We ran DFT-r2SCAN on cubic W (Im-3m, cubic) (under (110)[1-10] shear, all other stress components relaxed) and found that its shortest interatomic distance d(W–W) at the highest stress for pairs that were neighbours before straining is 2.73 Å and its length of the longest original W–W bond at the stress maximum is 3.45 Å.